Simulation summary

[r²SCAN] orthorhombic Co1 Mg4 in Ibam: magnetic polarization J = 0.16 T, spin polarization at the Fermi level = -3 %